First-principles data

Formula, Symmetry, System, Theory, Remark, Result
Sr2AlNbO6 (strontium aluminum niobate), "P4/mmm, No. 123", -, SCAN+rVV10, -, calculated band gap 0.77 eV
ordered CdSe0.5S0.25Te0.25, "Pm, No. 6", -, HSE, -, density 5.387 g/cm³; mean distance to the nearest neighbour 2.626 Å; lattice constant a 7.135 Å; lattice constant b 4.374 Å; lattice constant c 7.577 Å; β of the conventional cell 90.01 °
Mo3S2Se4, "P-3m1, No. 164", -, HSE, -, calculated band gap 0.00 eV
ordered Ba0.8Sr0.2Te, "R-3m, No. 166", "+3.6% [0001] uniaxial strain, lateral dimensions fixed", SevenNet-0 (machine-learned potential), without LO-TO splitting, top optical phonon 117 cm⁻¹
ordered Na0.4K0.6Br, "C2/m, No. 12", -, MACE-MPA-0 (machine-learned potential), -, shear modulus (Hill average) 8.18 GPa; Young's modulus (Hill average) 20.83 GPa; Poisson's ratio (Hill average) 0.273; longitudinal speed of sound in a polycrystal 3.073 km/s; transverse speed of sound in a polycrystal 1.717 km/s; elastic Debye temperature 176.2 K
LiLuRuH6, "F-43m, No. 216", -, PBEsol+SOC, -, calculated smallest direct gap 2.608 eV
In4NP3, Amm2, -, GFN1-xTB (tight binding), -, volume 24.4 Å³ per atom
CSe, "Pnma, No. 62", 0.5 GPa, r²SCAN+D3(BJ), doubtful, volume 25.2 Å³ per atom
Pt3Cu, "I4/mmm, No. 139", -, GGA-PBEsol, -, density of states within about 0.2 eV of the Fermi level 1.234 states/eV per atom; mean Fermi velocity 2.635 10⁵ m/s
Zn2SiGeN4, Pc, -, HSE, -, calculated band gap 4.19 eV
Ni3In, "P63/mmc, No. 194", -, N12, -, net moment 0.08 μB per atom
L12 Pd3Sn, -, -, PBEsol+DMFT, -, largest lasting moment of a d shell in the paramagnet 0.005 μB; largest instantaneous moment of a d shell 0.673 μB; mass enhancement of the quasiparticles 1.027